Simulation summary

At the HSE06 level, N on O's site next to N on O's site in rutile GeO2 in P42/mnm (charge +1, spin 1/2, about C1 symmetry, nucleus: Ge with 5 O at 1.87 to 1.89 Å and 1 N at 2.08 Å, 3.11 Å from the atom with the most spin) (remark: this charge is never the stable one; the sign means little, as η is near 1) shows a nuclear quadrupole coupling constant C$_{Q}$ of ⁷³Ge of 19.7 MHz and an electric field gradient asymmetry parameter of 0.98.